According to r2SCAN, the substitutional-interstitial Cl-O pair (Cl on the Cu site) in copper (Fm-3m, #225) (108-site supercell, 3.53 Å apart, sharing 1 host neighbour, O beside 6 Cu) has a change in relaxation volume upon pair formation of 1.0 Å³, a largest shift in position of any host atom of 0.32 Å, a Cl Bader charge of -0.61 e, a closest Cl-Cu contact of 2.40 Å, a Cl off-site displacement of 0.38 Å and an O Bader charge of -1.14 e.